First-principles data

Q: What does PET-OMat-S (machine-learned potential) give for triclinic Ga3AlSb4 (space group P1, no. 1) (42% unlike-species pairs, Cm ordering)?
A: The cell volume per atom is 30.1 Å^3/atom.

Task: estimate the PET-MAD-S 1.6 (machine-learned potential) result for trigonal Sn3SiGe4 (space group P3m1, no. 156) (ε_biax = +1.5% in the (0001) plane).
Answer: cell volume per atom 27.8 Å^3/atom

Task: estimate the rev-vdW-DF2 result for CdI2-type CoBr2 (remark: without LO-TO splitting).
Answer: highest phonon wavenumber at q = 0 (without LO–TO splitting) 187 cm-1

Task: estimate the GGA-PBE result for rhombohedral Ca2HfZrS6 (space group R3, no. 146) (under 2 GPa pressure).
Answer: cell volume per atom 23.3 Å^3/atom